## tetragonal ScPt2Au in I4/mmm
DFT (r2SCAN) results
mean interband ε2 from 800 to 2500 nm: 14

## orthorhombic NiBi3 in Pnma
r2SCAN+rVV10 results
colour CIELAB (L*): 80
colour CIELAB (a*): 1
colour CIELAB (b*): -1
colour CIELAB (C*): 1

## orthorhombic CsRbPb2Bi2 in Imm2
r2SCAN shifted to the HSE06 gap with spin–orbit coupling results
refractive index at 589 nm (along a): 3.15
refractive index at 589 nm (along b): 2.62
refractive index at 589 nm (along c): 3.00

## tetragonal Sr2Ni3IrGe4 in P-4m2
DFT (r2SCAN) results
bulk modulus: 95 GPa